DFT results

the (1 0 -1) Sc5Te6 surface (C2/m, #12) was studied in DFT (r2SCAN), where its surface energy equals 0.36 J/m2.